GaAs (space group F-43m), Fe on Ga's site at the As core of the Frank partial of vacancy type, Burgers vector 1/3⟨111⟩, line along ⟨110⟩, fault plane (111), lowest core structure found, one defect per 16.0 Å of line / r2SCAN / shortest interatomic distance from Fe in the bulk crystal (charge state -1) 2.42 Å / Löwdin atomic charge on Fe in the bulk (q = -1) 0.96 e / local magnetic moment of Fe in the bulk host, charge state -1 (Hirshfeld partitioning) 3.33 μB